First-principles data

reaction 3 HfN(s) + NH3(g) → Hf3N4(s) + 3/2 H2(g) by r²SCAN+rVV10//rev-vdW-DF2 (remark: not checked against measurements) => ΔE$_{elec}$ of reaction -0.35 eV, Gibbs free energy of reaction at 200 °C and 1 bar partial pressure of each gas -0.73 eV, Gibbs free energy of reaction at 300 °C and 1 bar partial pressure of each gas -0.75 eV, Gibbs free energy of reaction at 400 °C and 1 bar partial pressure of each gas -0.77 eV
reaction Mo(PhMe)2(g) + 6 H2(g) → Mo(s) + 7 C2H4(g) by rev-vdW-DF2 (remark: this method missed its lab check, putting depositions too far uphill) => ΔE$_{elec}$ of reaction 1.36 eV, Gibbs free energy of reaction at 200 °C and 1 bar partial pressure of each gas 0.84 eV, Gibbs free energy of reaction at 300 °C and 1 bar partial pressure of each gas 0.58 eV, Gibbs free energy of reaction at 400 °C and 1 bar partial pressure of each gas 0.35 eV